Computed values

Within DFT-r2SCAN, interstitial O in amorphous In-Ga-Zn oxide (In:Ga:Zn = 2:3:1) (charge -1, with O bonded to Ga at 1.94 Å, Zn at 2.07 Å, In at 2.12 Å) (remark: a learned potential made the glass) is found to have a Bader charge q_Bader of that O of -1.02 e.
O_i in a-In-Ga-O (In:Ga = 3:1) (charge -1, with O bonded to Ga at 1.90 Å, Ga at 2.08 Å, In at 2.14 Å, In at 2.49 Å) was studied in DFT-r2SCAN (remark: a learned potential made the glass), where its Bader charge q_Bader of that O equals -1.08 e.
oxygen interstitial defect in amorphous In-Ga-Zn oxide of metal composition In:Ga:Zn = 1:4:1 (charge -1, with O bonded to Ga at 1.84 Å, Ga at 1.98 Å) was studied in DFT-r2SCAN (remark: a learned potential made the glass; a lower form of another sort isn't counted; the holes would rather be in the valence band), where its Bader charge q_Bader of that O equals -0.98 e.
Within DFT-r2SCAN, oxygen interstitial defect in amorphous In-Ga-Zn oxide of metal composition In:Ga:Zn = 3:2:1 (charge -1, with O bonded to Ga at 1.90 Å, In at 2.15 Å, In at 2.29 Å) (remark: a learned potential made the glass; a lower form of another sort isn't counted) is found to have a Bader charge q_Bader of that O of -0.98 e.
O_i in a-In-Ga-O (In:Ga = 2:1) (charge -1, with O bonded to In at 2.10 Å, In at 2.19 Å, Ga at 2.23 Å, In at 2.46 Å) was studied in DFT-r2SCAN (remark: a learned potential made the glass), where its Bader charge q_Bader of that O equals -1.04 e.
oxygen interstitial defect in amorphous In-Ga-Zn oxide of metal composition In:Ga:Zn = 3:1:1 (charge -1, with O bonded to Zn at 1.94 Å, In at 2.14 Å, In at 2.18 Å) was studied in DFT-r2SCAN (remark: a learned potential made the glass; a lower form of another sort isn't counted), where its Bader charge q_Bader of that O equals -0.96 e.
Within DFT-r2SCAN, interstitial O in amorphous In-Ga-Zn oxide (In:Ga:Zn = 5:1:6) (charge -1, with O bonded to Zn at 2.14 Å, In at 2.16 Å, In at 2.17 Å) (remark: a learned potential made the glass) is found to have a Bader charge q_Bader of that O of -0.96 e.
oxygen interstitial in a-In2O3 (charge -1, with O bonded to In at 2.19 Å, In at 2.19 Å, In at 2.22 Å, In at 2.23 Å) was studied in DFT-r2SCAN (remark: a learned potential made the glass), where its Bader charge q_Bader of that O equals -1.28 e.